Within DFT (PBE), AuLiNa (No. 62) is found to have a density of 5.91 g/cm³, an energy above competing phases of 27 meV/atom, a cohesive energy of 2.26 eV/atom and a states at Fermi level of 0.28 per eV per atom. HgNa2O2 (No. 139) was studied in r2SCAN meta-GGA, where its change of the mean refractive index with pressure equals 10.84 10⁻³ per GPa, its largest stress-optic coefficient equals 11.96 per TPa, its largest acousto-optic figure of merit for longitudinal sound equals 14.09 10⁻¹⁵ s³/kg and its largest Brillouin figure n⁷p²/ρv equals 256.3 10⁻⁹ m² s/kg. InYO3 (No. 148) was studied in a calculation of effective masses (r²SCAN on HSE06's structure, without spin-orbit coupling), where its mean hole mass equals 2.42 mₑ, its density-of-states mass of the electrons equals 0.40 mₑ, its electron mass in the lightest direction equals 0.40 mₑ, its electron mass in the heaviest direction equals 0.41 mₑ, its electrons' distance to the next band at their edge equals 2.45 eV and its density-of-states mass of the holes equals 12.66 mₑ. SrPd3Zn2 (P6/mmm) was studied in DFT (PBEsol), where its volume equals 18 Å³/atom. Within Boltzmann equation in r²SCAN+rVV10, BaI2 (No. 225) (temperature: 300) is found to have a mean lattice thermal conductivity in r2SCAN with dispersion forces at 300 K of 1.24 W/(m K). MgIrB (P6222) was studied in r2SCAN meta-GGA, where its redness a* less yellowness b* equals -1. BeAs2 (No. 98) was studied in r²SCAN+rVV10, where its volume equals 18 Å³/atom. BiBr2F (No. 71) was studied in r2SCAN meta-GGA, where its electronic permittivity equals 4.40.